Computed values

We ran r2SCAN on MnCo2P (space group Fm-3m) and found that its E_f is -0.33 eV/atom.

When LiMnWCl6 (space group P312) is calculated with r²SCAN with spin-orbit coupling in second variation, the orbital moment m_L of the most magnetic atom calculated with r²SCAN is 0.007 μB.

When MnNbO3 (space group Im-3) is calculated with r2SCAN, the mass per unit volume is 5.64 g/cc, the atomization energy per atom is 5.94 eV/atom and the total density of states (TDOS) at E_F is 0.44 per eV per atom.

When In2HfWO8 (space group P2) is calculated with r²SCANh, the calculated lowest direct bandgap is 4.18 eV, the mass per unit volume is 8.20 g/cc and the formation energy with respect to competing phases is 2 meV atom⁻¹.

We ran r2SCAN on EuIr3B2 (space group P6/mmm) and found that its G-modulus is 140 GPa and its Young's modulus of elasticity is 353 GPa.

When AuO(IO3) (space group P2_1/m) (no spin) is calculated with PBE, the calculated lowest direct bandgap is 1.53 eV.

When SrEuSe2 (space group I4_1/amd) is calculated with r2SCAN, the mass per unit volume is 5.51 g/cc, the formation energy with respect to competing phases is 10 meV atom⁻¹, the atomization energy per atom is 4.60 eV/atom and the total density of states (TDOS) at E_F is 0.11 per eV per atom.

We ran r²SCAN+U on EuRhSiH (space group P4/nmm) and found that its total-energy difference between valence configurations (trivalent minus divalent) is 0.45 eV per ion and its volume contraction on going from the divalent to the trivalent state is 11.5 %.

When MgZrFeSn (space group F-43m) is calculated with r2SCAN, the E_f is -0.01 eV/atom.

When Li2SrCaF6 (space group Cm) is calculated with HSE06, the E_f is -3.60 eV/atom.

When BeClF (space group Pna21) is calculated with r2SCAN, the E_f is -2.55 eV/atom.

We ran r2SCAN on NaMnZnAs2 (space group I-4m2) and found that its E_f is -0.44 eV/atom.

When LaIrSiP (space group P4/nmm) is calculated with r2SCAN, the mass per unit volume is 7.95 g/cc, the formation energy with respect to competing phases is 455 meV atom⁻¹, the atomization energy per atom is 5.60 eV/atom and the total density of states (TDOS) at E_F is 0.51 per eV per atom.

When double perovskite Ba2LuBiO6 is calculated with a fit to the RPA's screening (on r²SCAN's bands), the screening parameter μ is 1.38 Å⁻¹.

We ran r²SCAN+rVV10 on Tl4SnSe2S2 (space group P-1) and found that its E_f is -0.48 eV/atom.

When Be2(HSO4)2(SO4) (space group P1) is calculated with PBE, the E_f is -1.54 eV/atom.